compound & space group & functional & average DOS within approximately ±0.2 eV of the Fermi level [states/eV per atom] \\
\hline
CaRh2GaGe & I4mm & SG4 & 0.414 \\